First-principles data

KLiO in P4/nmm, wavelength: 193, thickness: 1000, diameter: 30, bias: 2, gap: HSE06, bands: semilocal by HSE06, without spin-orbit coupling => computed band gap energy E_g of the photodiode material 4.49 eV
GaTe in P-3m1, wavelength: 850, thickness: 1000, diameter: 30, bias: 2, gap: HSE06, bands: semilocal by HSE06, with r2SCAN's spin-orbit correction => computed band gap energy E_g of the photodiode material 1.19 eV